crystal, case, functional, remark, ²H quadrupole coupling constant C_Q [MHz], EFG asymmetry parameter η
low-density a-InGaZnO4 (ρ = 5.53 g/cm³), "H atom (neighbours In at 1.81 Å (which has 4 O), Zn at 1.83 Å (4 O); nearest O at 2.47 and 2.67 Å) at an O vacancy holding two H (charge 0; as two H on metals; the missing O was bonded to 4 In; nearest metals In at 2.1 Å, In at 2.3 Å, In at 2.3 Å, In at 2.5 Å and Zn at 3.5 Å)", HSE06 on r2SCAN geometries, "such values missed their lab check, which had only other elements; a learned potential made the glass; the structure isn't a minimum in HSE06", 0.066, 0.13